harmonic transition-state theory on optB88-vdW//rev-vdW-DF2 run on reaction chain-C6* → 2 CCC* on Si-terminated IrSi(011) (axes b < a < c), chain-C6: a chain of bare carbon atoms (remark: the same calculation in rev-vdW-DF2 missed its lab check on barriers) finished: log10(k1/s⁻¹), forward step, T = 200 °C = -3.0, log10(k1/s⁻¹), forward step, T = 300 °C = -0.3, log10(k1/s⁻¹), forward step, T = 400 °C = 1.6, log10 of the reverse rate coefficient in s⁻¹ per surface site at 300 °C, for unit coverages of the reacting species = 8.6
DFT-r2SCAN run on amorphous In-Ga-Zn oxide (In:Ga:Zn = 1:1:2), hydroxyl's H at interstitial H (charge +1) (remark: such values missed their lab check, which had only other elements; a learned potential made the glass; some sites include a lasting rearrangement of the glass) finished: ²H quadrupole coupling e²qQ/h (C_Q), average magnitude over the 6 sites with the H-bearing O bonded to 1 In and 2 Zn = 0.247 MHz
DFT-r2SCAN run on hexagonal pentatitanium trisilicide [P63/mcm], W-on-Si substitution (WSi) finished: local magnetic moment on W = 0.0 μ_B, V_rel = 5.7 Å^3, nearest W–Ti separation = 2.60 Å, nearest W–Si separation = 2.78 Å
one-shot HSE06 on r2SCAN+rVV10 orbitals and geometries run on unsupported 6-cation-layer HfO2 (010) slab cleaved from the monoclinic P21/c phase, O → 2 F substitution, 2 per 26 Å² on each side (remark: not checked against measurements; the k-mesh can miss a band edge) finished: ionisation energy (mean of both faces) = 9.91 eV, mean of the top- and bottom-surface EAs = 3.96 eV, calculated band gap Eg (counting any surface states) = 5.95 eV
RPBE//rev-vdW-DF2 run on detachment of CH2CHCH2 from surface-bound Rh(CH2CHCH2), with both CH2CHCH2 and Rh staying adsorbed, on Rh(211) (remark: no saddle was found on the path; the top lies below the separated reactants or products) finished: maximum energy along the proposed reaction path, relative to the adsorbed reactant = -0.04 eV
DFT-r2SCAN run on H_i at the Σ3 (111)[1-10] STGB in CsCl-type NiAl, 1 solute atom per 0.57 nm² (remark: not checked against measurements) finished: change in ideal work of separation per segregant atom, Rice-Wang thermodynamic model, segregant at its most favourable site on either fracture surface (negative if embrittling) = -0.56 eV, areal change in separation energy caused by the solute, for the most favorable site on either fracture surface = -0.16 J/m^2, surface segregation energy from an interstitial site in bulk NiAl, solute at its most stable site on either fracture surface (negative if bound) = -1.22 eV
transition-state theory on HSE06-D3(BJ)//r2SCAN+rVV10 run on Cu2O(100) with 5.6 bridging OH per nm² (a model of copper's native oxide), reaction Mo(NMe2)4 → Mo(NMe2)3* + NMe2* (with further changes of bonds; Mo(NMe2)4 = tetrakis(dimethylamido)molybdenum), 1.43 nm² cell, gas at 10 Pa (remark: r2SCAN+rVV10 missed its lab check on sticking probabilities; a lower path may exist; its electronic state is in doubt; other bonds change too; the product can fall back, so it assumes a further step that takes 1 s; with estimated vibrations) finished: log10(r_net / s⁻¹) per site at 150 °C, competing reactions neglected = 0.2, log10(r_net / s⁻¹) per site at 250 °C, competing reactions neglected = -1.1, log10(r_net / s⁻¹) per site at 350 °C, competing reactions neglected = -3.5, log10(r_net / s⁻¹) per site at 450 °C, competing reactions neglected = -5.3
detailed balance with unit sticking on r2SCAN+rVV10//rev-vdW-DF2 run on N2 surface species on ScSi(010) with Sc and Si in the topmost layer (axis lengths c < a < b) (remark: the same calculation in rev-vdW-DF2 missed its lab check on binding energies) finished: log10 of the rate constant for desorption in s⁻¹ at 200 °C = 8.6, log10 of the rate constant for desorption in s⁻¹ at 300 °C = 9.8, log10 of the rate constant for desorption in s⁻¹ at 400 °C = 10.7
rev-vdW-DF2 run on (102) tetragonal titanium trialuminide surface [I4/mmm], axes: 3.8 × 3.8 × 8.6 Å (remark: not checked against measurements) finished: E_surf = 2.07 J/m^2
B2GP-PLYP-D3(BJ)//ωB97X-D3(BJ) run on the gas-phase dissociative ionization e⁻ + GeCl2(NCMe) → GeCl(NCMe)⁺ + Cl + 2 e⁻, NCMe: acetonitrile (remark: not checked against measurements) finished: 0 K thermochemical threshold energy = 10.00 eV
r2SCAN + Boltzmann transport with a constant mean free path run on orthorhombic TaIr intermetallic [Pmma], r2SCAN-optimized geometry with lattice parameters b < c < a (remark: this method missed its lab check; the bands' parts of the mean Hall coefficient nearly cancel, so unequal scattering could change even its sign) finished: Hall carrier concentration nH at 295 K (from the magnitude of the mean RH) = 16.1 ×10²² cm⁻³, Hall mobility μH at 295 K per nanometer of mean free path = 0.436 cm²/(V s)
B3LYP-D4/C-PCM run on aqueous oxidation of the Si-B bond of SiH2(OH)-BH3⁻ (a cluster model of boron-doped silicon) by peracetic acid, 3 extra explicit waters, c(etchant) = 1 mol/L, oxidation in one step (remark: this method missed its lab check) finished: increase in Gibbs energy at 25 °C across the pair of points setting the barrier in ωB97M-V = 79.3 kJ mol⁻¹
HSE06 on r2SCAN geometries run on amorphous In-Ga-Zn-O (In:Ga:Zn = 2:1:3), O atom (bonded to 3 In and 1 Zn; 2.45 Å from the defect) at an O vacancy holding one H (charge -1; as H on metal; the missing O was bonded to 1 In and 2 Zn; nearest metals Zn at 1.9 Å, Zn at 2.2 Å, In at 2.4 Å, In at 2.8 Å and Zn at 3.1 Å) (remark: such values missed their lab check; a learned potential made the glass; it may ionize in a larger cell; metals trap two of the electrons, and in HSE06 such forms are almost never as stable as charge +1) finished: nuclear quadrupole coupling constant C_Q of ¹⁷O = 2.98 MHz
PBE0-D3(BJ) run on gaseous Hf(NMe2)3(OSiH3) finished: electric dipole moment = 1.53 D, highest occupied molecular orbital eigenvalue, ε_HOMO = -6.12 eV, calculated ε_LUMO − ε_HOMO = 5.74 eV, zero-point energy (ZPE) = 715.7 kJ mol⁻¹, S⦵(298 K) = 620 J/(mol K), harmonic wavenumber of the strongest infrared band = 2970 cm⁻¹
r2SCAN+rVV10 run on substrate-free film of 7 cation layers cut parallel to (001) from crystalline TiO2 of the α-PbO2 structure type (Pbcn), indices based on a 4.5 × 5.5 × 4.9 Å unit cell, bare surfaces (remark: not checked against measurements; the k-mesh can miss a band edge) finished: electron affinity from the bulk CBM, averaged over both surfaces = 4.37 eV
scalar-relativistic MP2 run on isolated He⁰–Sn⁰ atom pair, lowest state found, E(AB) − E(A) − E(B) (remark: not checked against measurements) finished: pair potential V(r) at r = 0.8 Å = 55.66 eV, pair potential V(r) at r = 0.9 Å = 35.57 eV, pair potential V(r) at r = 1 Å = 22.79 eV, pair potential V(r) at r = 1.1 Å = 14.71 eV, pair potential V(r) at r = 1.2 Å = 9.595 eV, pair potential V(r) at r = 1.3 Å = 6.343 eV
ωB97X-D3(BJ) run on post-reaction complex in the gas-phase reaction of H2O with SiF(OSiH3)3 to give HF and Si(OH)(OSiH3)3, singlet; second reactant: a molecular model of a fluoride; surface modeled: silica finished: separation of the silicon and oxygen atoms between which the reaction forms a bond = 1.66 Å, Mayer bond order of the Si–O bond formed in the reaction = 1.18
PBEsol ΔSCF on r2SCAN+rVV10 geometries run on bare, unpassivated (001) surface of the C54 polymorph of TiSi2, C atom (bonded to H and 2 O, and to Si of the surface) of intact adsorbed HCOOH, adsorption density 0.64 nm⁻² (remark: not checked against measurements; the thin slab distorts; the surface is metastable, as it has a lower form) finished: C 1s core-electron binding energy shift (ΔCEBE) relative to C attached to H and 2 O in an isolated HCOOH molecule, after adding the adsorbate-free slab's work function = -4.58 eV
rev-vdW-DF2 run on surface-bound CH3N on aluminum-terminated θ-CuAl2(001) finished: d_min(N–Al), adsorbate N to surface Al = 1.94 Å, C-H bond length of the adsorbed species = 1.10 Å, C-N bond length of the adsorbed species = 1.48 Å
rev-vdW-DF2 run on Ti(N(CH3)2)2Cl2* + Al(CH3)3* → Ti(N(CH3)2)2Cl* + Al(CH3)3Cl* on the Al-terminated γ-TiAl(110) surface (remark: the saddle is only one stage's, and another may be higher; DFT didn't follow the whole path) finished: Ti–Cl distance in the transition state, breaking bond = 3.57 Å, Cl-Al bond length in the transition state (forming bond) = 2.50 Å, transition-state imaginary-mode wavenumber with immobile slab atoms, sign dropped = 55 cm⁻¹, transition-state net Bader charge of the adsorbate = -1.97 e, zero-point energy contribution to the forward activation barrier = -0.03 eV
DD-RSH-CAM run on alpha-trisilicon tetranitride [P31c], As-on-Si substitution (AsSi), Wyckoff position 6c, coordinated by 4 N at an average distance of 1.74 Å (remark: this method missed its lab check) finished: (+/-) CTL above the VBM = 4.25 eV, (+/-) CTL below the CBM = 3.00 eV, (-/3-) CTL above the VBM = 5.86 eV, (-/3-) CTL below the CBM = 1.40 eV
HSE06 on r2SCAN+rVV10 geometries run on 180° (100) wall between ferroelectric domains of Pca21 orthorhombic ZrO2, with the tetragonal pattern reversed and the polar layers in register, at -3% biaxial strain across the polar axis (remark: not checked against measurements) finished: calculated band gap Eg (of a single domain, on the supercell's k-mesh) = 5.42 eV, calculated band gap Eg (with the walls, on the supercell's k-mesh) = 5.29 eV, valence band maximum referenced to the monodomain VBM = 0.06 eV, conduction band edge relative to a single domain's = -0.07 eV
DD-RSH-CAM run on monoclinic ordered In0.125Al0.875N [Cm], Na-on-In substitution (NaIn), ordered phase of the alloy finished: E_ZPL (electron capture, initial charge -1) = 2.64 eV, lattice relaxation energy for electron capture by the -1 charge state = 0.77 eV, ⟨ħω⟩ (e⁻ capture, initial q = -1) = 74 meV, HR factor S, lower limit (e⁻ capture, charge state -1) = 10.5, configuration-coordinate crossing-point barrier for electron capture by the -1 charge state = 1.13 eV, vertical emission energy for radiative electron capture by the -1 state = 1.87 eV
ωB97M-V/SMD//B3LYP-D4 run on aqueous cleavage of the Si-N bond of Si(OPO(OH)2)(OH)2-NHSiH3 (a cluster model of nitride in phosphoric acid) by F⁻, extra explicit waters: 3, etchant: 1 M, mechanism: associative (remark: this method missed its lab check) finished: relative Gibbs energy of the post-reaction complex (25 °C, separated reactants as zero) = -68.2 kJ mol⁻¹